Calculated properties

| crystal | symmetry | system | theory | remark | result |
|---|---|---|---|---|---|
| Ga2Se5 | No. 34 | bands: hse06, direction: fastest, kelvin: 300, field: 100, length: 50 | ensemble Monte Carlo (on r²SCAN's valleys corrected by HSE06) | - | electron drift mobility in the field direction from Monte Carlo simulation 84 cm² V⁻¹ s⁻¹ |
| BeAlAsTe | P63mc | bands: hse06, direction: fastest, kelvin: 300, field: 100, length: 50 | ensemble Monte Carlo (on r²SCAN's valleys corrected by HSE06) | - | electron drift mobility in the field direction from Monte Carlo simulation 350 cm² V⁻¹ s⁻¹ |
| LiZn2AlS4 | No. 82 | bands: hse06, direction: fastest, kelvin: 300, field: 100, length: 50, height: 0.15 | ensemble Monte Carlo (on r²SCAN's valleys corrected by HSE06, with an input set by hand) | with an input chosen by hand | electron drift mobility in the field direction from Monte Carlo simulation 290 cm² V⁻¹ s⁻¹ |
| AgBe2AlTe4 | No. 82 | bands: r2scan, direction: fastest, kelvin: 300, field: 100, length: 50 | Monte Carlo on r²SCAN's valleys | - | electron drift mobility in the field direction from Monte Carlo simulation 420 cm² V⁻¹ s⁻¹ |
| Ca2MgTe3 | No. 166 | - | ensemble Monte Carlo (on r²SCAN's valleys corrected by HSE06) | - | electron drift mobility in the field direction from Monte Carlo simulation 120 cm² V⁻¹ s⁻¹; average carrier energy for electrons under a 100 kV/cm applied field 0.174 eV; average electron velocity over the first 50 nm at 100 kV/cm 0.96 10⁷ cm/s; electron drift velocity v_d at E = 100 kV/cm 1.02 10⁷ cm/s |
| Li2GeSe3 | Amm2 | bands: hse06, direction: fastest, kelvin: 300, field: 100, length: 50 | ensemble Monte Carlo (on r²SCAN's valleys corrected by HSE06) | with couplings borrowed from higher states | electron drift mobility in the field direction from Monte Carlo simulation 210 cm² V⁻¹ s⁻¹ |
| NaBC5 | P-6m2 | bands: hse06, direction: fastest, kelvin: 300, field: 100, length: 50 | ensemble Monte Carlo (on r²SCAN's valleys corrected by HSE06) | - | electron drift mobility in the field direction from Monte Carlo simulation 2700 cm² V⁻¹ s⁻¹ |
| InAl3P4 | No. 31 | bands: hse06, direction: fastest, kelvin: 300, field: 100, length: 50 | ensemble Monte Carlo (on r²SCAN's valleys corrected by HSE06) | - | electron drift mobility in the field direction from Monte Carlo simulation 440 cm² V⁻¹ s⁻¹ |
| ZnBeTe2 | No. 115 | bands: hse06, direction: fastest, kelvin: 300, field: 100, length: 50 | ensemble Monte Carlo (on r²SCAN's valleys corrected by HSE06) | - | electron drift mobility in the field direction from Monte Carlo simulation 490 cm² V⁻¹ s⁻¹ |
| Li2MgSe2 | R3m | bands: hse06, direction: fastest, kelvin: 300, field: 100, length: 50, alpha: 0.63 | ensemble Monte Carlo (on r²SCAN's valleys corrected by HSE06, with an input set by hand) | with an input chosen by hand | electron drift mobility in the field direction from Monte Carlo simulation 240 cm² V⁻¹ s⁻¹ |
| SiSeS | No. 59 | bands: hse06, direction: fastest, kelvin: 300, field: 100, length: 50 | ensemble Monte Carlo (on r²SCAN's valleys corrected by HSE06) | - | electron drift mobility in the field direction from Monte Carlo simulation 290 cm² V⁻¹ s⁻¹ |
| MgInAlS4 | No. 10 | bands: hse06, direction: fastest, kelvin: 300, field: 100, length: 50 | ensemble Monte Carlo (on r²SCAN's valleys corrected by HSE06) | - | electron drift mobility in the field direction from Monte Carlo simulation 220 cm² V⁻¹ s⁻¹ |
| BeSiS3 | No. 20 | bands: hse06, direction: fastest, kelvin: 300, field: 20, length: 50, height: 0.4 | ensemble Monte Carlo (on r²SCAN's valleys corrected by HSE06, with an input set by hand) | with an input chosen by hand | electron drift mobility in the field direction from Monte Carlo simulation 410 cm² V⁻¹ s⁻¹ |
| Li3CdGeP3 | No. 9 | bands: hse06, direction: fastest, kelvin: 300, field: 100, length: 50 | ensemble Monte Carlo (on r²SCAN's valleys corrected by HSE06) | with couplings borrowed from higher states | electron drift mobility in the field direction from Monte Carlo simulation 210 cm² V⁻¹ s⁻¹ |
| Zn3Be2S5 | No. 8 | bands: hse06, direction: fastest, kelvin: 300, field: 100, length: 50 | ensemble Monte Carlo (on r²SCAN's valleys corrected by HSE06) | - | electron drift mobility in the field direction from Monte Carlo simulation 260 cm² V⁻¹ s⁻¹ |
| MgIn2SiP4 | No. 82 | - | ensemble Monte Carlo (on r²SCAN's valleys corrected by HSE06) | - | electron drift mobility in the field direction from Monte Carlo simulation 1100 cm² V⁻¹ s⁻¹ |
| InAlP2 | No. 115 | bands: hse06, direction: fastest, kelvin: 300, field: 100, length: 50 | ensemble Monte Carlo (on r²SCAN's valleys corrected by HSE06) | - | electron drift mobility in the field direction from Monte Carlo simulation 430 cm² V⁻¹ s⁻¹ |
| BeInAlS4 | No. 82 | bands: hse06, direction: fastest, kelvin: 300, field: 100, length: 50 | ensemble Monte Carlo (on r²SCAN's valleys corrected by HSE06) | - | electron drift mobility in the field direction from Monte Carlo simulation 230 cm² V⁻¹ s⁻¹ |